| formula | symmetry | system | functional | remark | result |
|---|---|---|---|---|---|
| α-cristobalite SiO2(101) with 4.9 single silanols per nm² | - | band of the O-H stretch of weakly hydrogen-bonded OH bonded to Si (the 3rd highest in wavenumber of 3 such; one mode per cell) at the reacting site after the step Hf-O-H* + ZrCl4 → Hf-O-ZrCl3* + HCl (earlier: HfCl4 binds at O-H and loses Cl as HCl, then H2O replaces the grafted group's Cl with OH, releasing HCl (three times)), 1.6 nm² cell | DFT (PBEsol) | the product may have lower forms | average length of the bonds undergoing the stretching vibration 0.988 Å |
| amorphous phase of In-Ga-Zn-O with 1:3:2 cation stoichiometry | - | O atom (neighbours Ga at 1.80 Å (which has 5 O), Zn at 2.00 Å (5 O), In at 2.12 Å (5 O); 3.04 Å from the defect) at an O vacancy (charge +2; the missing O was bonded to 2 Ga and 1 Zn; nearest metals Ga at 1.9 Å, Zn at 2.1 Å, Ga at 2.6 Å, Ga at 3.2 Å and Zn at 3.3 Å) | r2SCAN meta-GGA | such values missed their lab check; a learned potential made the glass | ¹⁷O QCC (C_Q) 6.12 MHz; EFG asymmetry parameter η 0.67 |
| Co₂Si | Pnma, No. 62 | randomly located silicon vacancy defects (V_Si), 6.2 per 100 lattice sites, or 19% of the Si sites, begun with parallel moments, atoms at rest, averaged over directions | LDA + Kubo-Greenwood on PBEsol geometries | may be somewhat high, as the method gives the perfect crystal a resistivity too; unreliable and perhaps mostly an artifact, as the method gives even the perfect crystal a sizable resistivity; the host has few or slow carriers, so it may be off severalfold; any ferromagnetism of this host is weak, and may not be real; not fully relaxed | single-spin-channel residual resistivity ρ0 (spin parallel to the initial magnetisation) 210 μΩ cm; spin-resolved residual resistivity for spin opposite to the starting magnetization 280 μΩ cm |
| gaseous Fe(CO)3(SMe2) | - | name: tricarbonyl(dimethyl sulfide)iron | G0W0@ωB97X-D3(BJ)//ωB97X-D3(BJ) | not checked against measurements; a ground state's spin is unsure | negative of the energy of occupied level 7 relative to vacuum, counted from the highest, degenerate levels grouped 10.6 eV; negative of the energy of occupied level 8 relative to vacuum, counted from the highest, degenerate levels grouped 12.6 eV; negative of the energy of occupied level 9 relative to vacuum, counted from the highest, degenerate levels grouped 12.7 eV; negative of the energy of occupied level 10 relative to vacuum, counted from the highest, degenerate levels grouped 13.7 eV; negative of the energy of occupied level 11 relative to vacuum, counted from the highest, degenerate levels grouped 13.8 eV; negative of the energy of occupied level 12 relative to vacuum, counted from the highest, degenerate levels grouped 14.0 eV |
| clean β-Si₃N₄(0001) slab | - | O atom (bonded to C and Si; one of 2 alike) of intact adsorbed Si(OEt)4, coverage 0.67 per nm² | PBEsol ΔSCF on r²SCAN+rVV10 geometries | not checked against measurements; the surface is metastable, as it has a lower form; partly dissociated, with a bond stretched by over 18% | shift in oxygen 1s binding energy from that of oxygen bonded to carbon and silicon in tetraethoxysilane vapour 0.23 eV |
| a free-standing (10-10) film of 6 cation layers cut from α (corundum, R-3c) Ga2O3 | - | indexed on a 5.0 × 5.0 × 13.4 Å cell, bare | LDA on r²SCAN+rVV10 geometries | not checked against measurements; it may have no barrier to the lower form; only metastable | surface energy γ (mean of both faces) 1.83 J/m^2; energy relative to the bulk β (C2/m) phase 633.1 meV per cation; magnitude of the vacuum-level offset between the two faces 0.00 eV |
| CH3CHI adsorbed on Ru(0001) precovered with 1.3 dmpd per nm² | - | 1.59 nm² cell, dmpd: 2,4-dimethylpentadienyl | RPBE//rev-vdW-DF2 | the same calculation in rev-vdW-DF2 missed its lab check on clean surfaces | energy of formation from CH₄(g), HI(g) and H₂(g) 2.01 eV |
| hexagonal La₂O₃ | - | nearest-neighbor Al_La–Sr_La pair, charge 0, spin 1/2, about C1 symmetry, nucleus: La with 7 O at 2.35 to 2.76 Å, 2.75 Å from the atom with the most spin | r²SCAN on HSE06 geometries | a lower, rearranged state exists | local spin population from Voronoi analysis -0.007 electrons |